DFT results

According to PET-OMat-S (machine-learned potential), NbMnGaC [P-6m2] has a volume of 13.0 Å³/atom.